Computed values

compound & space group & case & functional & volume per atom [Å³ per atom] \\
\hline
VNb3S4Se4 & P-3m1 & -2% biaxial strain in the (0001) plane & PBE+D3(BJ) & 18.4 \\